Computed values

| Compound | Symmetry | Case | Theory | Remark | Result |
|---|---|---|---|---|---|
| 4H-carborundum | P63mc, #186 | Cl–vacancy defect pair (ClC–VSi) | r2SCAN | - | trap level E_t − E_v (2+/+) 0.42 eV; trap level E_t − E_v (+/0) 1.15 eV; trap level E_t − E_v (0/-) 1.56 eV |
| Ga2SiSe | I-42d | N on Se's site | r2SCAN with HSE06 band edges | - | trap level E_t − E_v (0/-) 0.03 eV; trap depth E_c − E_t (0/-) 1.72 eV |
| cubic aluminium arsenide | - | Be–O defect pair (BeAl–OAs) | r2SCAN | the host may rearrange around Be_Al–O_As(-2); at or just beyond a band edge in HSE06 | trap level E_t − E_v (0/2-) 1.90 eV |
| h-boron nitride | - | Al–B defect pair (AlB–BN) | PBE0 | Al_B–B_N(+3) may not be converged | trap level E_t − E_v (3+/2+) 1.00 eV |
| bridgmanite (MgSiO3) | Pnma | O vacancy, site 8d at 0.2 0.55 0.7 | HSE06 | - | trap level E_t − E_v (-/2-) 6.93 eV; trap depth E_c − E_t (-/2-) 1.00 eV |
| Bi4Se3S3 | Pmc21, #26 | interstitial H atom (H_{i}) | HSE06 | further charges may be stable | trap level E_t − E_v (+/-) 1.59 eV; trap depth E_c − E_t (+/-) 0.09 eV |
| Y6TeO12 | R-3, #148 | Y vacancy defect (VY) | r2SCAN with HSE06 band edges | further charges may be stable | trap level E_t − E_v (+/0) 1.58 eV; trap depth E_c − E_t (+/0) 3.17 eV; trap level E_t − E_v (2-/3-) 2.20 eV; trap depth E_c − E_t (2-/3-) 2.55 eV |
| Cu2SiTe3 | Cc, #9 | interstitial H atom (H_{i}) | DD-RSH-CAM | - | trap level E_t − E_v (0/-) 0.03 eV; trap depth E_c − E_t (0/-) 0.92 eV |
| Tl3Cu3Ta2S8 | C2, #5 | S vacancy defect (VS), crystallographic site 4c, frac. coords. [0.17, 1.0, 0.93] | DD-RSH-CAM | further charges may be stable | trap level E_t − E_v (-/2-) 2.91 eV; trap depth E_c − E_t (-/2-) 0.19 eV |
| RbSmMo2O8 | Pbcn, #60 | Mo antisite on the Sm site (MoSm) | DD-RSH-CAM | 4f levels left out | trap level E_t − E_v (3+/2+) 1.52 eV; trap depth E_c − E_t (3+/2+) 5.58 eV; trap level E_t − E_v (2+/+) 2.95 eV; trap depth E_c − E_t (2+/+) 4.15 eV; trap level E_t − E_v (+/0) 4.05 eV; trap depth E_c − E_t (+/0) 3.05 eV |
| MgAl2Se4 | R-3m, #166 | interstitial Se (Se_{i}) | r2SCAN+rVV10 with HSE06 band edges | further charges may be stable | trap level E_t − E_v (0/-) 1.52 eV; trap depth E_c − E_t (0/-) 0.56 eV; trap level E_t − E_v (-/2-) 1.54 eV; trap depth E_c − E_t (-/2-) 0.54 eV |
| Rb6InP3S14 | C2/c, #15 | substitutional Br impurity at the S site (BrS), 8f site, fractional coordinates 0.07, 0.05, 0.35 | HSE06 | - | trap level E_t − E_v (+/0) 1.66 eV; trap depth E_c − E_t (+/0) 1.40 eV; trap level E_t − E_v (0/-) 1.72 eV; trap depth E_c − E_t (0/-) 1.34 eV |
| Ba4RhSbO8 | Cmmm, #65 | Rh vacancy defect (VRh) | HSE06 | - | trap level E_t − E_v (2-/3-) 0.82 eV; trap depth E_c − E_t (2-/3-) 1.03 eV |
| Cd2SnSiP4 | I-4, #82 | P vacancy defect (VP) | DD-RSH-CAM | - | trap level E_t − E_v (+/0) 1.02 eV; trap depth E_c − E_t (+/0) 0.96 eV; trap level E_t − E_v (0/-) 1.22 eV; trap depth E_c − E_t (0/-) 0.76 eV |
| germylpotassium | P21/m, #11 | substitutional As impurity at the Ge site (AsGe) | HSE06 | - | trap level E_t − E_v (+/-) 2.06 eV; trap depth E_c − E_t (+/-) 1.05 eV |
| zinc-blende GeSi | - | interstitial H atom (H_{i}) | r2SCAN with HSE06 band edges | - | trap level E_t − E_v (+/-) 0.49 eV; trap depth E_c − E_t (+/-) 0.61 eV |